* ordered Hf0.75Zr0.25O2 in #38, uniaxially strained by -0.8% along [010]: DFT-PBEsol longest center-to-vertex distance in the Zr coordination polyhedron 2.079 Å, average transverse strain 0.279 %
* HfZr3O8 in Amm2, -1% biaxial strain in the (001) plane: DFT-PBE longest center-to-vertex distance in the Zr coordination polyhedron 2.067 Å, out-of-plane strain normal to (001) 0.458 %
* MgHfZr2 in Pmm2: DFT-PBEsol longest center-to-vertex distance in the Zr coordination polyhedron 3.239 Å
* monoclinic ZrO2 in P21/c, -0.75% biaxial strain in the (001) plane: DFT-PBE longest center-to-vertex distance in the Zr coordination polyhedron 2.287 Å, out-of-plane strain normal to (001) 0.716 %